DFT results

When the Fr3OI (10-10) surface in P6_3/mmc, #194 (7.0 Å slab) is calculated with TM, the conduction band minimum below the vacuum level is 1.7 eV.

When Y incorporated on the Cr sublattice in hexagonal CrSi2 (x_Y = 11.1%) is calculated with r2SCAN, the total magnetic moment per cell is 1.034 μ_B and the maximum local spin moment is 0.262 μ_B.

When Re incorporated on the Pd sublattice in B2 PdCu (1/16 substitution) is calculated with HSE12s (remark: doubtful: a missing or small moment may come from starting with too little spin, or none), the density of electronic states g(E) within roughly 0.4 eV on either side of the Fermi level is 0.355 states/eV per atom.

We ran PBEsol on ZrTi3Au4In8 in I4/mmm, #139 and found that its V/N is 19 Å3/atom.

When BaMg2S3 in Immm, #71 is calculated with PBEsol, the average electron effective mass is 0.43 m_0.

When Ag2AlGaTe4 in I-4 is calculated with rSCAN, the calculated electronic band gap is 1.1 eV.

We ran TASK on a (010)-cut slab of Cu2SiS3 (thickness: approx. 11 Å, indexing: ordered cell, substitution: Se for outermost S) and found that its conduction band minimum below the vacuum level is 3.6 eV.

When the SrLaAgSTe2 (010) surface in Cmcm, #63 (14.4 Å slab) is calculated with PBEsol, the IP is 3.7 eV.

When AuAg4Sn in Pm, #6 is calculated with PBEsol, the V/N is 18 Å3/atom.

When the (100) surface of TiCoNiZn in I-4m2 (5.8 Å film) is calculated with HSE06, the density of electronic states g(E) within roughly 0.2 eV on either side of the Fermi level is 0.562 states/eV per atom.

We ran PET-OMat-S (machine-learned potential) on Mo2CoNi2Si4 in P-3m1, #164 and found that its V/N is 14 Å3/atom.

We ran HSE06 on the MgMnAu2 (110) surface in P4/mmm, #123 (4.5 Å slab) (remark: doubtful: it includes the strain energy of another functional's geometry) and found that its surface energy is 0.9 J/m².

We ran r2SCAN on Pd incorporated on the Si sublattice in Heusler-type Mn3Si (1/8 substitution) and found that its density of electronic states g(E) within roughly 0.4 eV on either side of the Fermi level is 0.820 states/eV per atom, its spin polarization ratio near the Fermi energy is -41.56 %, its total magnetic moment per cell is 81.01 μ_B and its maximum local spin moment is 3.602 μ_B.

When AuCuSi in F-43m, #216 is calculated with SevenNet-0 (machine-learned potential) (remark: without LO-TO splitting), the ω_max(Γ) is 235 cm-1.

We ran PBEsol on Ti2Pd2GaBi in I-42d, #122 and found that its E_f is -0.5 eV per atom.

When Au substituting for Rh (site 2 of 2) in NbRh in P2/m (1 in 12) is calculated with PBEsol, the density of electronic states g(E) within roughly 0.4 eV on either side of the Fermi level is 0.906 states/eV per atom.

We ran r2SCAN on neutral interstitial Nb in NbMnAu2 in P4/mmm, #123 (32-atom supercell) and found that its density of electronic states g(E) within roughly 0.4 eV on either side of the Fermi level is 0.619 states/eV per atom, its spin polarization ratio near the Fermi energy is -2.31 %, its total magnetic moment per cell is 2.473 μ_B and its maximum local spin moment is 4.017 μ_B.

When a neutral I vacancy (next to 1 Cs, 3 In and 2 K) in CsKIn2I4 in P2/m (32-atom cell) is calculated with DD-RSH-CAM, the calculated maximum bandgap in the neighbourhood of the Fermi energy is 1.709 eV, the calculated E_LUMO − E_HOMO is 1.677 eV, the total magnetic moment per cell is 1 μ_B and the maximum local spin moment is 0.158 μ_B.

We ran BEEF-vdW on the Sn2Te5 (010) surface in C2/m, #12 (8.6 Å slab) (remark: doubtful: it includes the strain energy of another functional's geometry) and found that its surface energy is 0.3 J/m².

When Li incorporated on the Mg sublattice in CsK3Mg2Pb2 in Pm, #6 (1/8 substitution) is calculated with HSE06 (remark: doubtful: it includes the strain energy of another functional's geometry), the substitution energy E_sub is 0.4 eV.

We ran HSE06 on the IrNiCu2 (110) surface in P4mm, #99 (7.4 Å slab) and found that its density of electronic states g(E) within roughly 0.2 eV on either side of the Fermi level is 0.469 states/eV per atom.

We ran rVV10 on a 2D sheet of InGa5Se2S4 in Cm, #8 (number of layers: 2) and found that its cleavage energy is 0.3 J/m².

We ran HISS on the YCu3Ga2 (10-10) surface in P6_3/mmc, #194 (7.1 Å slab) and found that its density of electronic states g(E) within roughly 0.2 eV on either side of the Fermi level is 0.289 states/eV per atom.

We ran PBEsol on neutral antisite Ru on the Ir sublattice in SrRuIrGa2 in I-4m2, #119 (25-atom supercell) and found that its density of electronic states g(E) within roughly 0.4 eV on either side of the Fermi level is 0.789 states/eV per atom.

When the PtPd2Al (101) surface in I4/mcm, #140 (6.7 Å slab) is calculated with PBEsol, the surface energy is 1.8 J/m².

When AgIn4 in I4/m is calculated with mTASK, the density of electronic states g(E) within roughly 0.2 eV on either side of the Fermi level is 0.390 states/eV per atom.

We ran r2SCAN on CsSrBiBr6 in P312, #149 and found that its C33 is 7.47 GPa, its C44 is 4.73 GPa, its Poisson's ratio from the Hill-averaged bulk and shear moduli is 0.344, its longitudinal sound velocity vl (polycrystalline) is 1.918 km/s, its shear sound speed (polycrystalline) is 0.936 km/s and its Debye temperature from elastic wave velocities is 87.86 K.

When Ti4Ag3 in I4/mmm, #139 is calculated with vdW-DF-cx, the density of electronic states g(E) within roughly 0.4 eV on either side of the Fermi level is 0.672 states/eV per atom.

We ran LDA on the (100) surface of HgZn2SSe2 in I-4m2 (8.0 Å film) (remark: doubtful: it includes the strain energy of another functional's geometry) and found that its surface energy is 0.4 J/m².

We ran r2SCAN on Zr2NbPt9 in P4/mmm, #123 (remark: doubtful: the average over energy may be far from the value at the Fermi level itself, and can even change the other way) and found that its density of electronic states g(E) within roughly 0.4 eV on either side of the Fermi level is 0.641 states/eV per atom.

When Li2TiF6 in P-31m, #162 is calculated with LDA (remark: doubtful), the average electron effective mass is 7.75 m_0.

We ran PBEsol on Ce incorporated on the La sublattice in LaNiO2 in P4/mmm, #123 (1/8 substitution) and found that its cell parameter a is 3.879 Å, its lattice parameter c is 3.336 Å, its ⟨dNN⟩ (dopant site, 8-fold coordination) is 2.505 Å and its ΔV_atom/V_atom is -0.762 %.